First-principles data

Ru₆Ti₅W, (001)-oriented slab, ~13 Å thick ({110} of the parent cubic lattice) / optB88-vdW / calculated band-gap energy 0.00 eV